{"compound": "ordered Rb1.5KLi0.5Bi", "space_group": "No. 166", "method": "r2SCAN meta-GGA", "bulk elastic modulus [GPa]": 12}
{"compound": "L12 Pt3Ag", "system": "Ni atom occupying an Ag lattice site (Ni_Ag), substitution level 1/8", "method": "r2SCAN meta-GGA", "electronic DOS in a window of about ±0.4 eV centered on the Fermi energy [states/eV per atom]": 0.934}
{"compound": "(110) NbW2Mo surface", "space_group": "No. 225", "system": "t_film = 11.2 Å", "method": "r²SCAN+SOC", "E_vac − E_F [eV]": 4.7}
{"compound": "(010) AgCoF4 surface", "space_group": "No. 65", "system": "t_film = 10.9 Å", "method": "GGA-PBEsol", "remark": "not the ground state", "largest local magnetic moment (spin contribution) [μ_B]": 2.914}
{"compound": "Zr3Cu4Ge2", "space_group": "No. 157", "system": "Li atom occupying a Cu lattice site (Li_Cu) (9-fold site), substitution level 1/12", "method": "r2SCAN meta-GGA", "lattice constant a [Å]": 6.405, "lattice constant c [Å]": 4.013, "mean dopant-site bond length (CN = 9) [Å]": 2.566, "ΔV_atom/V_atom [%]": 0.080}
{"compound": "Ti2Se3", "space_group": "No. 11", "system": "neutral Ti self-interstitial (Ti_i), periodic cell with 30 atoms", "method": "DFT-LDA", "electronic DOS in a window of about ±0.4 eV centered on the Fermi energy [states/eV per atom]": 0.791}
{"compound": "Sr4TiCoO8", "space_group": "No. 65", "system": "S atom occupying an O lattice site (S_O) (next to 1 Co), substitution level 1/16", "method": "HSE06 hybrid DFT", "calculated largest spacing between adjacent energy levels near the Fermi level [eV]": 2.041, "calculated energy gap between occupied and unoccupied states [eV]": 2.041, "net spin magnetic moment per cell [μ_B]": 2, "largest local magnetic moment (spin contribution) [μ_B]": 1.020}
{"compound": "Ta2VCr", "space_group": "P4/mmm", "method": "HISS", "calculated E_g [eV]": 0.0}
{"compound": "LaYSbBi", "space_group": "No. 160", "method": "r2SCAN meta-GGA", "E_form [eV/atom]": -1.3}
{"compound": "MgCdCu2O4", "space_group": "Cmmm", "method": "r2SCAN meta-GGA", "remark": "doubtful: the cell and its end members may not have kept one structure", "E_mix (ref. MgCd3O4 and MgCu3O4, both Cmmm) [meV per atom]": 57.30}
{"compound": "Pt8AgPd3Ge4", "space_group": "No. 8", "method": "HISS+SOC", "remark": "doubtful: it includes the strain energy of another functional's geometry", "E_mix (ref. Pt2PdGe and Pt2AgGe, both C2/m) [meV per atom]": 1.223}
{"compound": "discandium trisulfide", "space_group": "No. 15", "system": "P atom occupying a S lattice site (P_S) (site 1 of 2), substitution level 1/30", "method": "HSE06 hybrid DFT", "remark": "doubtful: two programs disagree under PBEsol", "largest local magnetic moment (spin contribution) [μ_B]": 0.535}
{"compound": "Ir7Rh3", "space_group": "C2/m", "system": "(010) surface, 3.8 Å film", "method": "r2SCAN meta-GGA", "average nearest-neighbour interatomic distance [Å]": 2.560, "extent of the slab's atomic coordinates along the surface normal [Å]": 2.304, "closest atom–atom distance [Å]": 2.534}
{"compound": "T′-lanthanum copper oxide", "space_group": "No. 139", "system": "Rh atom occupying a Cu lattice site (Rh_Cu), substitution level 1/5", "method": "r²SCAN+D3(BJ)-ATM", "remark": "doubtful: the run may have ended in a false, metastable or unconverged electronic or spin state", "electronic DOS in a window of about ±0.4 eV centered on the Fermi energy [states/eV per atom]": 0.193, "spin polarisation of the electronic states near the Fermi level [%]": -47.52, "net spin magnetic moment per cell [μ_B]": 2.542, "largest local magnetic moment (spin contribution) [μ_B]": 0.925}
{"compound": "Hf2ZrSn2Se10", "space_group": "No. 164", "method": "r²SCAN0", "calculated largest spacing between adjacent energy levels near the Fermi level [eV]": 2.000, "calculated energy gap between occupied and unoccupied states [eV]": 2.000}
{"compound": "Rb2AgCl7", "space_group": "No. 12", "method": "MGGAC", "calculated E_g [eV]": 1.1}